First-principles data

bare Co(0001), surface Co atom (bonded to 9 Co, and to P of the adsorbate; level with the adsorbate-free surface's top heavy atom; one of 3 alike) beside reacted PCl3 (split into P (on Co) and 3 × Cl (on Co)), coverage 1.19 per nm² / r2SCAN+rVV10 (remark: other products may be lower) / shortest Co–Co bond length 2.38 Å / d_max(Co–Co) 2.59 Å / substrate–adsorbate bond distance d(Co–P) 2.17 Å